Computed values

β-Si3N4 in P63/m, Au on Si's site, charge +1, spin 1, about C1 symmetry, nucleus: N with 2 Si at 1.74 to 1.75 Å and 1 Au at 2.04 Å, 2.98 Å from the atom with the most spin by r2SCAN on HSE06 geometries (remark: in a test radical the isotropic part was over 25% off the all-electron value) → isotropic ¹⁴N hfcc 8.13 MHz, dipolar hyperfine coupling T of ¹⁴N (A∥ = A_iso + 2T) 4.28 MHz
hexagonal BN, C_B, at the measured lattice, charge 0, spin 1/2, about C3v symmetry, nucleus: N with 3 B at 1.44 to 1.45 Å, 3.24 Å from the atom with the most spin by r2SCAN on HSE06 geometries (remark: in a test radical the isotropic part was over 25% off the all-electron value) → isotropic ¹⁴N hfcc 0.89 MHz, dipolar hyperfine coupling T of ¹⁴N (A∥ = A_iso + 2T) 0.21 MHz
GaN, Va_Ga-Al_Ga pair, charge -2, spin 1/2, about C1 symmetry, nucleus: N with 3 Ga at 1.92 to 1.93 Å, with the most spin by PBEsol on HSE06 geometries → isotropic ¹⁴N hfcc 23.3 MHz, dipolar hyperfine coupling T of ¹⁴N (A∥ = A_iso + 2T) 27.5 MHz, ¹⁴N NQCC 2.01 MHz, ∫(ρ↑ − ρ↓) dV over the atom's Voronoi cell 0.605 electrons
sinoite (Si₂N₂O), Va_O, charge -1, spin 1/2, about C1 symmetry, nucleus: N with 3 Si at 1.72 to 1.79 Å, 1.79 Å from the atom with the most spin by PBEsol on HSE06 geometries → isotropic ¹⁴N hfcc 18.4 MHz, dipolar hyperfine coupling T of ¹⁴N (A∥ = A_iso + 2T) 0.64 MHz, ¹⁴N NQCC -2.11 MHz, ∫(ρ↑ − ρ↓) dV over the atom's Voronoi cell 0.028 electrons
AlN, Cᵢ, charge 0, spin 1, about Cs symmetry, nucleus: N with 4 Al at 1.86 to 1.90 Å, 2.98 Å from the atom with the most spin, mean of 2 alike by DFT-HSE06 (remark: the ground state is unsure) → isotropic ¹⁴N hfcc 4.70 MHz, dipolar hyperfine coupling T of ¹⁴N (A∥ = A_iso + 2T) 0.79 MHz, ¹⁴N NQCC -0.46 MHz, quadrupole asymmetry parameter 0.53, ∫(ρ↑ − ρ↓) dV over the atom's Voronoi cell 0.029 electrons, l = 0 projected spin population in the atom's PAW sphere 0.003 electrons
low quartz (SiO₂), N_O-N_O pair, charge +1, spin 1/2, about C1 symmetry, nucleus: N with 1 N at 1.38 Å and 2 Si at 1.85 to 1.86 Å, part of the defect, 1.38 Å from the atom with the most spin by r2SCAN on HSE06 geometries (remark: in a test radical the isotropic part was over 25% off the all-electron value) → isotropic ¹⁴N hfcc 31.3 MHz, dipolar hyperfine coupling T of ¹⁴N (A∥ = A_iso + 2T) 24.6 MHz
c-In₂O₃, Si_In-N_O pair, charge +3, spin 1/2, on the In site with 6 O at a mean 2.19 Å, about C1 symmetry, nucleus: N with 1 O at 1.36 Å and 1 Si at 1.79 Å, part of the defect and with the most spin by PBEsol on HSE06 geometries → isotropic ¹⁴N hfcc 21.9 MHz, dipolar hyperfine coupling T of ¹⁴N (A∥ = A_iso + 2T) 32.8 MHz, ¹⁴N NQCC -4.64 MHz, ∫(ρ↑ − ρ↓) dV over the atom's Voronoi cell 0.652 electrons
4H-SiC in P63mc, interstitial N next to interstitial O, 4H polytype, charge 0, spin 1/2, about Cs symmetry, nucleus: N with 1 C at 1.35 Å and 2 Si at 1.72 to 1.83 Å, part of the defect and with the most spin by DD-PBE0 on HSE06 geometries (remark: this charge is never the stable one) → isotropic ¹⁴N hfcc 10.8 MHz, dipolar hyperfine coupling T of ¹⁴N (A∥ = A_iso + 2T) 18.5 MHz, ¹⁴N NQCC -1.07 MHz, ∫(ρ↑ − ρ↓) dV over the atom's Voronoi cell 0.344 electrons